DFT results

crystal  symmetry  method  result
Ni2GeP  No. 62  r2SCAN  field gradient Vzz (Ge) 10.6 ×10²¹ V/m²; field gradient's asymmetry (Ge) 0.68; quadrupole coupling size (Ge) 50.0 MHz; highest NQR line (Ge) 8.02 MHz; field gradient Vzz (P) 2.85 ×10²¹ V/m²; field gradient's asymmetry (P) 0.52
CuLi4H5  No. 166  r2SCAN  field gradient Vzz (Cu) 1.82 ×10²¹ V/m²; field gradient's asymmetry (Cu) 0.00; quadrupole coupling size (Cu) 9.67 MHz; highest NQR line (Cu) 4.84 MHz
Sc5GeBi4  No. 87  r2SCAN+rVV10  field gradient Vzz (Ge) 4.64 ×10²¹ V/m²; field gradient's asymmetry (Ge) 0.00; quadrupole coupling size (Ge) 22.0 MHz; highest NQR line (Ge) 3.67 MHz; field gradient Vzz (Bi) 5.69 ×10²¹ V/m²; field gradient's asymmetry (Bi) 0.14
NiN2H6Br2  No. 12  r2SCAN+U+rVV10  field gradient Vzz (Ni) -13.7 ×10²¹ V/m²; field gradient's asymmetry (Ni) 0.01; quadrupole coupling size (Ni) 53.8 MHz; highest NQR line (Ni) 26.9 MHz; field gradient Vzz (N) -5.03 ×10²¹ V/m²; field gradient's asymmetry (N) 0.06
Sc4NIBr4  No. 12  r2SCAN+rVV10  field gradient Vzz (N) -2.05 ×10²¹ V/m²; field gradient's asymmetry (N) 0.02; quadrupole coupling size (N) 1.01 MHz; highest NQR line (N) 0.764 MHz; field gradient Vzz (I) 33.3 ×10²¹ V/m²; field gradient's asymmetry (I) 0.75
Cd4KAs3  No. 166  r2SCAN+rVV10  field gradient Vzz (K) -0.77 ×10²¹ V/m²; field gradient's asymmetry (K) 0.00; quadrupole coupling size (K) 1.12 MHz; highest NQR line (K) 0.562 MHz
BiCrTiO6  P42nm  r2SCAN+U  field gradient Vzz (Bi) -12.3 ×10²¹ V/m²; field gradient's asymmetry (Bi) 0.43; quadrupole coupling size (Bi) 125 MHz; highest NQR line (Bi) 20.6 MHz; field gradient Vzz (Cr) 0.95 ×10²¹ V/m²; field gradient's asymmetry (Cr) 0.73
NbNiAl  Imma  r2SCAN  field gradient Vzz (Nb) -2.06 ×10²¹ V/m²; field gradient's asymmetry (Nb) 0.32; quadrupole coupling size (Nb) 16.0 MHz; highest NQR line (Nb) 2.64 MHz; field gradient Vzz (Ni) 1.92 ×10²¹ V/m²; field gradient's asymmetry (Ni) 0.87